Formula	Symmetry	System	Functional	Remark	Result
C	Fd-3m	S on C's site, charge +1, spin 1/2, about C3v symmetry, nucleus: C with 4 C at 1.54 to 1.56 Å, 2.83 Å from the atom with the most spin, mean of 3 alike	PBEsol on HSE06 geometries	-	A_iso(¹³C) 14.5 MHz; ¹³C anisotropic hyperfine parameter b (A∥ = a + 2b) 0.79 MHz; spin density integrated over the atom's Voronoi cell 0.006 electrons
alpha-Al2O3	R-3c	Tc on Al's site, net spin 3 μB at charge +1 and 2 μB at charge 0	HISS	such values missed their lab check	Franck–Condon shift dFC in charge state +1, from the geometry of charge state 0 1.12 eV; electron–phonon coupling strength (Huang–Rhys factor) in charge state +1, from the geometry of charge state 0 12; effective phonon energy ħΩ in charge state +1, along the +1/0 configuration coordinate 84 meV; Franck–Condon shift dFC in charge state 0, from the geometry of charge state +1 1.12 eV; electron–phonon coupling strength (Huang–Rhys factor) in charge state 0, from the geometry of charge state +1 12; effective phonon energy ħΩ in charge state 0, along the +1/0 configuration coordinate 83 meV
monoclinic ZrO₂	P2₁/c, #14	Ni at the Zr position (Ni_Zr), charge -1, spin 1/2, about C1 symmetry, nucleus: O with 1 Ni at 1.86 Å and 2 Zr at 2.07 to 2.08 Å, 1.86 Å from the atom with the most spin	DD-PBE0 on HSE06 geometries	-	¹⁷O hyperfine coupling (Axx + Ayy + Azz)/3 -6.78 MHz; uniaxial hyperfine constant b of the oxygen-17 nucleus (A∥ = a + 2b) 6.00 MHz; ¹⁷O quadrupole coupling constant -6.38 MHz; spin density integrated over the atom's Voronoi cell -0.046 electrons
ordered Hf₀.₅Zr₀.₅O₂	Pc, #7	Sc–Ta defect pair (Sc_Hf–Ta_Hf), atomically ordered alloy, global-minimum geometry for each charge state q	DFT-HSE06	the supercell may bias an open shell's anisotropy; not checked against measurements	strain derivative of the defect formation energy, dE_f/dε, for biaxial tension in the (001) plane, q = -1, EF at the VBM 36 meV/%; formation energy strain slope, uniaxial tension ∥ [100], q = -1, EF − E_VBM = 0 39 meV/%
Al(CH₃)₃_ads → Al(CH₃)₂_ads + CH₃_ads on CuAl₂(001) (θ phase, Al termination, 6.8 preadsorbed I/nm²)	-	surface cell area 1.46 nm²	rev-vdW-DF2	this method puts whole depositions too far uphill; the surface itself rearranges	reaction energy for separately adsorbed reactants and products -0.03 eV
a bilayer of α-In2Se3-type In2S3 (fourfold side up) on α-In2Se3-type In2S3 (fourfold side down) midway between AbBcA BaCcB and AbBcA CbAaC stacking	-	at +4% biaxial strain, sites lettered from the bottom, anions in capitals	optB86b-vdW	not checked against measurements	ΔE vs. AbBcA BaCcB stacking 31.14 meV per unit cell; van der Waals gap (distance between facing atomic planes) 2.951 Å
WC	P6̄m2, #187	freestanding nanowire (growth direction [21̄1̄0], diameter 1.86 nm), W₃₈C₃₈ per period, 76 atoms in total	RPBE on rescaled r2SCAN geometries	not checked against measurements	excess energy with respect to bulk at 0 K 0.546 eV atom⁻¹; excess energy per unit nominal surface area at 0 K 3.85 J/m2
polar orthorhombic (Pca21) HfO2 with Ca on 6.25% of the cation sites and compensating vacancies on 3.12% of the O sites	-	(001) film at 0% biaxial strain, one quasi-random Hf30Ca2O62 cell, uniform polarization reversal with the polar and spacer layers swapping roles	DFT (LDA)	not checked against measurements	polarisation switching barrier 67.8 meV per formula unit; E_reversed − E_initial (dopants fixed in place) 47.7 meV per formula unit; ½ΔP on switching, c-axis component 49.4 μC/cm²